DFT results

4H-Ag in P63/mmc, initial structure: P63/mmc by MS2 (remark: doubtful: it includes the strain energy of another functional's geometry) → structural energy difference ΔE relative to the fcc phase 1.92 meV per atom